Computed values

With r2SCAN+D3(BJ), we obtain for In2Te3 (space group Imm2) a crystal density of 5.617 g/cm3, an average nearest-neighbor distance of 2.769 Å, a length of lattice vector a of 4.385 Å, a unit-cell edge length b of 13.20 Å, a lattice parameter c of 6.257 Å and a shortest In nearest-neighbor distance of 2.732 Å. As measured, In2Te3 (β, sphalerite, F-43m) has a density of 5.73 g/cm³.
Calculations on W2PbSnZn2O12 (space group #147) with DFT (PBEsol) yield a crystal density of 8.099 g/cm3, an average nearest-neighbor distance of 1.962 Å, a length of lattice vector a of 5.125 Å, a lattice parameter c of 9.159 Å and an average of the 6 shortest interatomic distances from the Pb site of 2.196 Å.
With DFT (r2SCAN), we obtain for In6Cr6P2N (space group #12) a crystal density of 6.472 g/cm3, an average nearest-neighbor distance of 2.414 Å, a length of lattice vector a of 5.768 Å, a unit-cell edge length b of 10.01 Å, a lattice parameter c of 9.770 Å and a conventional unit cell angle β of 101.5 °.
With DFT (PBEsol), we obtain for LiNaFr2Se2 (space group #115) a crystal density of 5.559 g/cm3, an average nearest-neighbor distance of 3.109 Å, a length of lattice vector a of 4.841 Å, a lattice parameter c of 8.079 Å and an average of the 4 shortest interatomic distances from the Se site of 2.828 Å.
With DFT (r2SCAN), we obtain for In2Ca3As4 (space group #12) a crystal density of 4.680 g/cm3, an average nearest-neighbor distance of 2.771 Å, a length of lattice vector a of 15.88 Å, a unit-cell edge length b of 4.169 Å, a lattice parameter c of 7.286 Å and a conventional unit cell angle β of 107.2 °. As measured, In2Ca3As4 (orthorhombic) has a density of 4.69 g/cm³ (calculated from X-ray cell).
Calculations on ZnKSbBr2Cl4 (space group #5) with hybrid DFT (HSE06) yield a crystal density of 3.083 g/cm3, an average nearest-neighbor distance of 2.616 Å, a length of lattice vector a of 6.896 Å, a unit-cell edge length b of 11.66 Å, a lattice parameter c of 7.086 Å and a conventional unit cell angle β of 93.52 °.
With DFT (r2SCAN), we obtain for AlScCu2Se4 (space group #39) a crystal density of 4.660 g/cm3, an average nearest-neighbor distance of 2.416 Å, a length of lattice vector a of 7.925 Å, a unit-cell edge length b of 8.096 Å, a lattice parameter c of 11.44 Å and an average of the 4 shortest interatomic distances from the Sc site of 2.580 Å.
Calculations on Ti2V2TaSi10 (space group #139) with DFT (r2SCAN) yield a crystal density of 5.375 g/cm3, an average nearest-neighbor distance of 2.566 Å, a length of lattice vector a of 3.170 Å, a lattice parameter c of 40.54 Å and an average of the 10 shortest interatomic distances from the Ti site of 2.699 Å.